Computed values

formula & space group & case & theory & remark & formation energy [eV] \\
\hline
monoclinic Zr$_4$N$_3$ & C2/m & neutral H interstitial, 42-atom supercell, Zr-rich conditions & SOGGA11 & doubtful: it includes the strain energy of another functional's geometry & -0.4 \\
hexagonal W$_2$Se$_3$Te & P$\bar{6}$m2 & neutral W vacancy (site 1 of 3), 36-site supercell, all Δμ = 0 relative to the elemental phases & TM & doubtful: it includes the strain energy of another functional's geometry & 5.1 \\
SrCa3Au4 & P4/mmm & neutral Ca-on-Au antisite, 32-atom cell, from the pure elements & r2SCAN meta-GGA & - & 2.1 \\
Na2SrPbCl6 & R3 & neutral H interstitial, 40-atom cell, from the pure elements & r2SCAN meta-GGA & - & 2.8 \\
monoclinic Ga$_4$Al$_3$N$_3$P$_4$ & Cm & neutral N vacancy (next to 1 Al and 3 Ga), 42-site supercell, all Δμ = 0 relative to the elemental phases & PET-OMat-S (machine-learned potential) & - & 2.4 \\
orthorhombic ScZrCu$_{10}$ & Pmmm & neutral B interstitial, 24-site supercell, all Δμ = 0 relative to the elemental phases & DFT-LDA & doubtful: it includes the strain energy of another functional's geometry & 0.3 \\
monoclinic Sc$_4$In$_2$AlN$_7$ & C2/m & neutral Sc antisite on the In site, 42-site supercell, all Δμ = 0 relative to the elemental phases & DFT (PBEsol) & - & -4.6 \\
rhombohedral La$_5$Y$_3$Sb$_8$ & R$\bar{3}$m & neutral La antisite on the Y site, 32-site supercell, all Δμ = 0 relative to the elemental phases & BLYP & doubtful: it includes the strain energy of another functional's geometry & 0.0 \\
hexagonal YCo$_3$Cu$_2$ & P6/mmm & neutral B interstitial, 36-site supercell, all Δμ = 0 relative to the elemental phases & DFT (PBEsol) & - & 0.5 \\
rhombohedral SnGe$_3$SeTe$_3$ & R3m & neutral Ge vacancy (site 2 of 3), 32-site supercell, all Δμ = 0 relative to the elemental phases & HSE06 hybrid DFT & doubtful: it includes the strain energy of another functional's geometry & 0.2 \\
MnWO4 & Cmcm & neutral W interstitial, 36-atom cell, from the pure elements & HSE06 hybrid DFT & not the ground state; doubtful: it includes the strain energy of another functional's geometry & 5.6 \\
monoclinic In$_6$Ga$_2$As$_5$Sb$_3$ & Cm & neutral Sb antisite on the As site (site 5 of 5), 32-site supercell, all Δμ = 0 relative to the elemental phases & HSE06 hybrid DFT & doubtful: it includes the strain energy of another functional's geometry & 0.4 \\
Cd3HgZn3S7 & R3m & neutral Cd vacancy (site 2 of 3), 42-atom cell, from the pure elements & r2SCAN+D3(BJ) & doubtful: it includes the strain energy of another functional's geometry & 4.1 \\
tetragonal ZrPd$_{14}$Au & P4/mmm & neutral Pd vacancy (site 3 of 5), 32-site supercell, all Δμ = 0 relative to the elemental phases & HSE06 hybrid DFT & doubtful: it includes the strain energy of another functional's geometry & 1.6 \\
rhombohedral SnGeSi$_{12}$ & R3m & neutral Si antisite on the Sn site, 56-site supercell, all Δμ = 0 relative to the elemental phases & r2SCAN meta-GGA & - & -0.8 \\
Nb4MoCN4 & No. 156 & Va_C (q = 0), relative to the pure elements, supercell of 40 atoms & PET-OMat-S (machine-learned potential) & - & 2.3 \\
tetragonal LaIr$_2$GeSi & I4mm & neutral Ge vacancy, 25-site supercell, all Δμ = 0 relative to the elemental phases & DFT (PBEsol) & - & 3.0 \\
monoclinic Mg$_2$Zn$_4$S$_5$Se & Cm & neutral S vacancy (site 3 of 5), 36-site supercell, all Δμ = 0 relative to the elemental phases & r2SCAN meta-GGA & - & 4.1 \\
rhombohedral VTa$_2$NbC$_4$ & R3m & neutral vanadium vacancy, 32-site supercell, all Δμ = 0 relative to the elemental phases & HSE06 hybrid DFT & doubtful: it includes the strain energy of another functional's geometry & 4.8 \\
SrZrN2 & R-3m & neutral Zr-on-Sr antisite, 52-atom cell, from the pure elements & r2SCAN+rVV10 & doubtful: it includes the strain energy of another functional's geometry & -1.1 \\
hexagonal SrAuBi & P6$_3$/mmc & neutral Au vacancy, 24-site supercell, all Δμ = 0 relative to the elemental phases & DFT (PBEsol) & doubtful & 0.6 \\
ZrPd2Sb & P63/mmc & neutral Sb-on-Pd antisite, 32-atom cell, from the pure elements & PET-OMat-S (machine-learned potential) & - & 2.4 \\
trigonal Ga$_4$NP$_2$As & P3m1 & neutral Ga self-interstitial, 32-site supercell, all Δμ = 0 relative to the elemental phases & vdW-DF3-opt2 & doubtful: it includes the strain energy of another functional's geometry & 1.2 \\
triclinic MgPt$_2$Pd$_8$ & P$\bar{1}$ & neutral Pd antisite on the Pt site, 33-site supercell, all Δμ = 0 relative to the elemental phases & r2SCAN meta-GGA & - & 0.1 \\